{"formula": "LaPd3Au2", "sg": "P6/mmm", "xc": "DFT-r2SCAN", "remark": "metallic, and in good metals electrons carry most of the heat", "K/μ": 2.70, "longitudinal wave velocity [km s⁻¹]": 4.06, "transverse sound velocity [km s⁻¹]": 2.02, "average elastic wave velocity v_m [km s⁻¹]": 2.27, "Debye temperature [K]": 251, "amorphous limit of the lattice thermal conductivity [W/mK]": 0.62}
{"formula": "NaV3O7", "sg": "C2", "xc": "r2SCAN+U", "ΔE_f [eV atom⁻¹]": -2.43}
{"formula": "Pd2Pt6Zn", "sg": "P42/mnm", "xc": "DFT-r2SCAN", "worst-axis ρ_0λ [×10⁻¹⁶ Ω m²]": 11.4}
{"formula": "K2BaPaTe4", "sg": "P2/m", "xc": "r2SCAN+rVV10", "electron effective mass along [010] [m₀]": 4.7}
{"formula": "InSbO4", "sg": "P21/c", "xc": "DFT-r2SCAN", "band gap pressure coefficient [meV/GPa]": 54.9, "calculated hydrostatic deformation potential of the gap (dE_g/dlnV) [eV]": -9.72, "calculated direct-gap volume deformation potential a_V [eV]": -9.72, "modulus of hydrostatic compression [GPa]": 177}
{"formula": "Ti3Ir", "sg": "Immm", "xc": "DFT-r2SCAN", "total DOS at the Fermi energy calculated with SOC [per eV per atom]": 0.84, "cohesion energy calculated with SO coupling [eV atom⁻¹]": 5.69}
{"formula": "Sc2AlVO6", "sg": "R3", "xc": "r2SCAN+U", "effective mass of holes in the a–b plane [m₀]": 14, "hole eff. mass (c direction) [m₀]": 13}
{"formula": "C15H11ClN4", "sg": "P-1", "xc": "DFT-HSE06", "calculated electronic band gap [eV]": 2.82}
{"formula": "Na3Pb2TcO6", "sg": "C2/m", "xc": "DFT-r2SCAN", "minimum technetium–oxygen bond distance d_min [Å]": 2.00, "minimum sodium–oxygen bond distance d_min [Å]": 2.34, "minimum lead–oxygen bond distance d_min [Å]": 2.44}
{"formula": "K2CuAuCl6", "sg": "I4/mmm", "xc": "r2SCAN+rVV10", "minimum copper–chlorine bond distance d_min [Å]": 2.20, "minimum gold–chlorine bond distance d_min [Å]": 2.36, "minimum potassium–chlorine bond distance d_min [Å]": 3.49}
{"formula": "Mg3Rh2Ag3", "sg": "P-62m", "xc": "DFT-r2SCAN", "minimum magnesium–rhodium bond distance d_min [Å]": 2.64, "minimum rhodium–silver bond distance d_min [Å]": 2.79}
{"formula": "GdCuAl", "sg": "P-62m", "xc": "DFT-r2SCAN", "G [GPa]": 48.0, "Young's modulus (Y) [GPa]": 121, "Poisson's ratio (μ)": 0.26, "mass density [g cm⁻³]": 7.11, "modulus of hydrostatic compression [GPa]": 84.9, "universal elastic anisotropy index": 0.70}